Simulation summary

Nowotny–Juza lithium zinc phosphide, neutral Li antisite on the Zn site, 24-site supercell
functional: PBE+D3(BJ)
remark: doubtful
net spin magnetisation per cell: 0.004 μB
maximum site-projected spin moment: 0.001 μB

Cd<sub>2</sub>Zn<sub>3</sub>S<sub>5</sub> [No. 160], S-site Sb (site 1 of 5), 6.67% Sb substitution
functional: PBE
remark: doubtful: the moment doesn't fit the electron count, so bands are partly filled on this k-mesh
net spin magnetisation per cell: 0.553 μB
maximum site-projected spin moment: 0.129 μB

CdCl2-type nickelous chloride [No. 166], Cl-site Se, 12.5% Se-doped, under -2% (0001) epitaxial strain
functional: WC
net spin magnetisation per cell: 6.996 μB
maximum site-projected spin moment: 1.429 μB

Zn<sub>5</sub>S<sub>4</sub>Se [No. 160], S-site Cl (site 2 of 4), 25% Cl substitution
functional: PBE
remark: doubtful
net spin magnetisation per cell: 0.154 μB
maximum site-projected spin moment: 0.110 μB

Li<sub>2</sub>MnCl<sub>4</sub> [No. 69], neutral Li antisite on the Mn site, 28-site supercell
functional: LDA
net spin magnetisation per cell: 4.017 μB
maximum site-projected spin moment: 4.200 μB

GeSi<sub>3</sub>O<sub>8</sub> [No. 10], Si-site Bi (site 2 of 2), 1 of 12 replaced
functional: PBEsol+D3(BJ)
net spin magnetisation per cell: 1 μB
maximum site-projected spin moment: 0.244 μB

AlCl3 [C2/m, No. 12], Zn at the Al position, 25% Zn-doped, under -1.5% (001) epitaxial strain
functional: PBEsol0
net spin magnetisation per cell: 1 μB
maximum site-projected spin moment: 0.147 μB

SnGe<sub>2</sub>SiO<sub>8</sub> [No. 35], Ge-site Bi (site 1 of 2), 1 of 4 replaced
functional: HSE06+D3(BJ)
remark: doubtful
net spin magnetisation per cell: 0.000 μB
maximum site-projected spin moment: 0.000 μB

CuFeTi<sub>2</sub>O<sub>6</sub> [No. 146], Ti-site Ta (site 2 of 2), 1 of 8 replaced
functional: PBEsol
net spin magnetisation per cell: 19 μB
maximum site-projected spin moment: 3.540 μB

SmOCl (samarium oxide chloride) [No. 129], neutral O vacancy, 24-site supercell
functional: PBEsol
net spin magnetisation per cell: 42 μB
maximum site-projected spin moment: 5.080 μB

GaAl<sub>2</sub>N<sub>3</sub> [No. 8], Al-site Pb (site 4 of 4), 1 of 12 replaced
functional: LDA
net spin magnetisation per cell: 0.926 μB
maximum site-projected spin moment: 0.138 μB

BiSbSe<sub>2</sub>Te, Te-site P in a sheet, 1 of 7 replaced
functional: PBEsol
remark: doubtful
net spin magnetisation per cell: 0.388 μB
maximum site-projected spin moment: 0.026 μB

HfSnS<sub>4</sub> [No. 164], neutral Hf vacancy, 24-site supercell
functional: PBE+D3(BJ)
remark: doubtful: the moment doesn't fit the electron count, so bands are partly filled on this k-mesh
net spin magnetisation per cell: 1.875 μB
maximum site-projected spin moment: 0.275 μB

Mo<sub>2</sub>S<sub>2</sub>SeTe [No. 156], Se-site Bi (site 1 of 2), 1 of 6 replaced
functional: LDA
remark: doubtful
net spin magnetisation per cell: 0.009 μB
maximum site-projected spin moment: 0.002 μB

YInO<sub>3</sub> (yttrium indate) [No. 155], O-site P (site 1 of 2), 1 of 18 replaced
functional: r2SCAN
net spin magnetisation per cell: 1 μB
maximum site-projected spin moment: 0.479 μB

BiTeCl (bismuth tellurium chloride) [No. 186], Te-site Sb, doped with 12.5% antimony, biaxially strained by +4.5% in the ordered crystal's own (0001) plane
functional: LDA
remark: doubtful
net spin magnetisation per cell: 0.215 μB
maximum site-projected spin moment: 0.046 μB

PbZnS<sub>2</sub> [No. 160], S-site As (3-fold site), 1 of 14 replaced
functional: rev-vdW-DF2
remark: doubtful
net spin magnetisation per cell: 0.481 μB
maximum site-projected spin moment: 0.123 μB

Ba<sub>2</sub>CaWO<sub>6</sub> (barium calcium tungsten oxide) [No. 87], neutral Ba vacancy, 30-site supercell
functional: LDA
net spin magnetisation per cell: 1.997 μB
maximum site-projected spin moment: 0.227 μB

TiSn<sub>3</sub>O<sub>8</sub> [No. 65], neutral Sn vacancy (site 1 of 2), 24-site supercell
functional: PBE
remark: doubtful
net spin magnetisation per cell: 4 μB
maximum site-projected spin moment: 0.968 μB

Al<sub>2</sub>PAs [No. 156], neutral As vacancy, 36-site supercell
functional: PBEsol
remark: doubtful
net spin magnetisation per cell: 0.250 μB
maximum site-projected spin moment: 0.015 μB

ZrTiO4 [Pmc21], P substituting for O (next to 1 Ti and 2 Zr), 1 in 16
functional: r2SCAN
net spin magnetisation per cell: 1 μB
maximum site-projected spin moment: 0.451 μB

CaY<sub>2</sub>Te<sub>2</sub>Se<sub>2</sub> [No. 10], Se-site Bi, 1 of 8 replaced
functional: PBE
net spin magnetisation per cell: 1 μB
maximum site-projected spin moment: 0.636 μB

AlN (aluminium nitride), neutral Al antisite on the N site, 36-site supercell
functional: PBE
net spin magnetisation per cell: 2 μB
maximum site-projected spin moment: 0.245 μB

Al<sub>4</sub>P<sub>3</sub>As [No. 38], neutral P vacancy (site 2 of 2), biaxially strained by -1.2% in the (001) plane, cell of 32 atoms
functional: SCAN
net spin magnetisation per cell: 1 μB
maximum site-projected spin moment: 0.070 μB